Computed values

When TaNbRu6 (P4/mmm) (+1.2% shear strain between [001] and [110]) is calculated with DFT (PBEsol), the electronic density of states near the Fermi level (within about 0.2 eV) is 1.136 states/eV per atom, the strain energy is 1.238 meV atom⁻¹ and the shear stress is 2.288 GPa. We ran DFT (r2SCAN) on Pb3ZrTi2O9 (Pmm2) (-1% biaxial strain in the (100) plane) and found that its hole effective mass m$_{h}$* harmonically averaged over directions is 0.525 m0, its strain energy is 1.800 meV atom⁻¹ and its average in-plane normal stress (+ tensile, − compressive) is -1.908 GPa.